At the rev-vdW-DF2 level, solid Sr(hmds)2(tmeda) (molecular crystal, sp. gr. C2/c, Z(primitive) = 2) shows a d_avg(Sr–N) of 2.595 angstrom, a shortest H···H contact between neighboring molecules of 2.12 angstrom, a shortest intermolecular C···H distance of 2.93 angstrom and a shortest C···C contact between neighboring molecules of 3.86 angstrom.